First-principles data

BaCaCuBiO5 (P4mm), neutral Ca vacancy, 36-atom cell; r2SCAN+rVV10 (remark: doubtful); spin polarisation near the Fermi level: -13.99 %; net spin moment of the cell: 1.376 μB; largest spin moment on one atom: 0.239 μB
Mn4Co3Ni (P4/mmm), (110) surface plane, 8.0 Å thick film; DFT (r2SCAN) (remark: doubtful); spin polarisation near the Fermi level: 14.39 %
Y2Co4Si3P (P4mm); DFT (LDA) (remark: doubtful: the average over energy may be far from the value at the Fermi level itself, and can even change the other way); spin polarisation near the Fermi level: 3.98 %
Cu3FeSe4 (P-43m); DFT-PBEsol (remark: doubtful); spin polarisation near the Fermi level: 60.78 %
Co2N (Pnnm), (100) surface, 4.2 Å film; TASK; spin polarisation near the Fermi level: -78.44 %; largest spin moment on one atom: 2.008 μB
Hf5ZrCo4 (P4/mmm), (110) surface plane, 6.7 Å thick film; DFT (r2SCAN) (remark: doubtful); spin polarisation near the Fermi level: -2.22 %
Mn5B2Ge (Fmmm), S substituting for B, 1 in 8; r2SCAN+rVV10 (remark: doubtful: the cells may be in different spin or electronic states, so their differences needn't come from the stated change); spin polarisation near the Fermi level: 15.95 %; net spin moment of the cell: 45.43 μB
MnPd9Au2 (P4/mmm); DFT (LDA) (remark: doubtful); spin polarisation near the Fermi level: 6.61 %
NbVO4 (Cmcm); DFT (r2SCAN); spin polarisation near the Fermi level: 99.99 %; largest spin moment on one atom: 1.839 μB
Eu4Zn7CuGa8 (I-42m); HISS (remark: not the ground state); spin polarisation near the Fermi level: 1.95 %; largest spin moment on one atom: 6.949 μB
Sc3Ir2Co (P-3m1), Zr substituting for Sc (next to 1 Co and 7 Ir), 16.7% Zr doping; hybrid DFT (HSE06) (remark: doubtful: the average over energy may be far from the value at the Fermi level itself, and can even change the other way); spin polarisation near the Fermi level: 34.74 %
EuIn4, (110) film, thickness ~9 Å, Mg replacing the outermost In atoms; DFT-PBEsol; spin polarisation near the Fermi level: 45.30 %; largest spin moment on one atom: 6.912 μB
Pd7Cu (Fm-3m), Co substituting for Cu, 1 out of 4; MS-B86bl; spin polarisation near the Fermi level: -18.36 %; largest spin moment on one atom: 2.337 μB
RhCu2 (P-3m1), Fe substituting for Rh, 1 out of 9; r2SCAN+rVV10 (remark: doubtful); spin polarisation near the Fermi level: -13.85 %; net spin moment of the cell: 4.367 μB
YbCoNiSi2 (F222); HSEsol; spin polarisation near the Fermi level: 10.95 %; largest spin moment on one atom: 1.221 μB
CuAl2O4 (Fddd), Ni substituting for Cu, 1 in 4; DFT (r2SCAN); spin polarisation near the Fermi level: -96.21 %; net spin moment of the cell: 5 μB; largest spin moment on one atom: 1.829 μB
FeTeSe (P2/m), Br substituting for Se, 1 out of 8; DFT-PBEsol (remark: doubtful: the smearing may have much effect on the result); spin polarisation near the Fermi level: 0.78 %; net spin moment of the cell: 0.602 μB; largest spin moment on one atom: 0.207 μB
HfNb2TiO8 (C2); vdW-DF-C09 (remark: doubtful); spin polarisation near the Fermi level: 44.66 %
TiTaMnIr (F-43m), (110) surface plane, 6.5 Å thick film; rMS-RPBEl (remark: doubtful); spin polarisation near the Fermi level: -44.40 %; largest spin moment on one atom: 2.120 μB
FeNi7 (I4/mmm), neutral missing Ni atom (next to 12 Ni), calculated in a cell of 32 atoms; DFT (r2SCAN) (remark: doubtful: the average over energy may be far from the value at the Fermi level itself, and can even change the other way); spin polarisation near the Fermi level: -67.49 %
CeZn2Al2 (I4/mmm), Ag substituting for Zn, 1 out of 10; DFT-PBEsol (remark: doubtful); spin polarisation near the Fermi level: 48.34 %; net spin moment of the cell: 3.089 μB
Ni8N (Fm-3m), (111) surface plane, 4.1 Å thick film; DFT (r2SCAN) (remark: doubtful); spin polarisation near the Fermi level: -32.67 %; largest spin moment on one atom: 1.005 μB
Fe5Co3 (I4/mmm), (100) surface plane, 4.0 Å thick film; hybrid DFT (HSE06) (remark: doubtful); spin polarisation near the Fermi level: -27.96 %
PtNiF2 (R-3m), (11-20) surface plane, 4.2 Å thick film; DFT-PBEsol (remark: doubtful); spin polarisation near the Fermi level: -52.45 %